Task: estimate the RPBE result for diffusion of the pair of substitutional Zr and a vacancy on Si sites along the (114)[1-10] symmetric tilt grain boundary in C11b WSi2 (remark: not checked against measurements; may be too low, as the bulk's cell is small).
Answer: segregation energy from the same defect in bulk WSi2 (negative if bound) -4.07 eV